[EAM (force field)] Al3AgTi (P3m1) (remark: without LO-TO splitting): top optical phonon = 272 cm-1